First-principles data

cubic AlLuMgY (F-43m, #216) was studied in PBEsol (remark: without LO-TO splitting), where its highest Γ-point phonon frequency equals 244 1/cm.
Within HSE06, orthorhombic AsLaPd<sub>2</sub>Sb (Cmcm, #63) (using the LaMn<sub>2</sub>SbAs cell parameters) is found to have a computed band gap of 0.0 eV.
Within rev-vdW-DF2, orthorhombic Br<sub>2</sub>Cl<sub>2</sub>GeNa<sub>2</sub> (Cmmm, #65) (+1% axial strain in the [010] direction) is found to have a computed direct band gap of 2.985 eV.
ZnGa2SnN4 (I-42m) was studied in DD-r²SCANH+SOC, where its computed direct band gap equals 2.154 eV.
Within PET-OMAD-S (machine-learned potential), trigonal Ag<sub>2</sub>Se<sub>2</sub>Sr (P-3m1, #164) (remark: without LO-TO splitting) is found to have a highest Γ-point phonon frequency of 164 1/cm.
orthorhombic K<sub>2</sub>Rb<sub>2</sub>SSe (Pmn2<sub>1</sub>, #31) was studied in mBEEF, where its CBM effective mass equals 0.34 mₑ.
Within r2SCAN, rhombohedral Mg<sub>2</sub>Pb<sub>3</sub>S<sub>3</sub>Se<sub>2</sub> (R-3m, #166) (ε<sub>biax</sub> = +1% in the (10-10) plane) is found to have a computed band gap of 0.8 eV.
Within r²SCAN+SOC, orthorhombic B<sub>2</sub>CaIr<sub>2</sub> (Fddd, #70) is found to have an enthalpy of formation of -0.8 eV/atom.
orthorhombic Co<sub>4</sub>Ir<sub>3</sub>Ni (C222, #21) was studied in LDA (remark: doubtful: it includes the strain energy of another functional's geometry), where its ΔE<sub>mix</sub> vs. I41/amd IrCo and I41/amd NiCo equals 34.26 meV/atom.
hexagonal CePPd (P6<sub>3</sub>/mmc, #194) was studied in AM05, where its net spin moment equals 0.3 μ_B/atom.
VFeSb (P63/mmc) was studied in HSE06 (remark: doubtful), where its spin polarisation in the vicinity of the Fermi level equals -24.94 % and its maximum spin magnetic moment on a single atom equals 2.489 μB.
HgGaAlTe3Se (P1) was studied in PBEsol, where its directionally averaged hole effective mass (harmonic mean) equals 0.235 mₑ, its G<sub>VRH</sub> equals 17.71 GPa, its VRH-averaged elastic modulus E equals 44.71 GPa, its Γ-point frequency of the computational cell's topmost phonon branch equals 340.9 1/cm, its ΔE<sub>mix</sub> vs. I-4 HgGaAlTe<sub>4</sub> and I-4 HgGaAlSe<sub>4</sub> equals 6.645 meV/atom and its ν<sub>VRH</sub> equals 0.262.